Calculated properties

r²SCAN ΔSCF on r²SCAN+rVV10 geometries predicts that a surface W atom (bonded to 10 W, and to Si of the adsorbate; level with the adsorbate-free surface's top heavy atom; W-W 2.65 to 3.28 Å, W-adsorbate Si 2.42 Å) beside reacted SiI4 (split into Si (on W) and 4 × I (on W)) on pristine W(110) (coverage 0.88 per nm²) (remark: its lab check passed, but had no case like this; other products may be lower) has a W 4f7/2 core-level binding energy (CLBE, Fermi-level reference, aligned to one measured peak) of 31.00 eV, a XPS chemical shift of W 4f7/2 from the substrate component of -0.39 eV, an initial-state contribution to the substrate-referenced tungsten 4f7/2 binding-energy shift of -0.32 eV and a final-state contribution to the W 4f7/2 core-level shift relative to the substrate peak of -0.07 eV.